Calculated properties

Crystal & Space group & Functional & Result \\
\hline
monoclinic FeRbCl3 & C2/c, #15 & r2SCAN+U & electron effective mass at 40° from the normal to the bc plane 41 m_0 \\
CaAs & P6$_{3}$/mmc, no. 194 & r2SCAN+rVV10 & d$_{NN}$(As–As) 2.86 Å; NN Ca–As separation 3.00 Å \\